Calculated properties

Within r2SCAN+U, LaCeO2Cl2 (No. 99) is found to have a conduction-band effective mass of 2.00 m₀.
silver bismuth cobalt fluoride (AgBiCoF6) (No. 163) was studied in r2SCAN+U, where its largest magnetic moment from the spin density integrated over an atomic sphere equals 2.65 Bohr magnetons.
bismuth telluride (Bi3Te) (No. 59) was studied in r2SCAN+rVV10, where its reflectance at a wavelength of 450 nm equals 92 %, its reflectance at a wavelength of 550 nm equals 92 %, its reflectance at a wavelength of 633 nm equals 92 % and its reflectance at a wavelength of 650 nm equals 92 %.
Within r2SCAN, LaTaB4 (P6/mmm) is found to have a plasma energy of 4.41 eV, a r.m.s. Fermi speed of 7.68 ×10⁵ m/s, a ρλ of 20.6 ×10⁻¹⁶ Ω m², an ω_p,min of 3.41 eV, a maximum plasma frequency of 4.83 eV and an electrical resistivity times electron mean free path (ρ·λ) for transport along the best axis of 17.7 ×10⁻¹⁶ Ω m².
Within r2SCAN, CuRhGeS4 (No. 74) is found to have a conduction-band effective mass of 0.44 m₀.
rhodium zinc gallium boride (Rh5Zn2GaB2) (No. 127) was studied in r2SCAN, where its interband contribution to ε_2 at 3 eV equals 12 and its interband contribution to ε_2 at 5 eV equals 8.4.
Within r2SCAN, low-temperature Mn4Al11 is found to have an average atomic basin volume of manganese from Bader analysis of 22.3 Å^3 and an average atomic basin volume of aluminum from Bader analysis of 11.3 Å^3.
Within r2SCAN, Pd2Au2Zn7 intermetallic (No. 12) is found to have a real part of the dielectric constant at a wavelength of 633 nm of -15 and an imaginary part of the dielectric function at 633 nm of 14.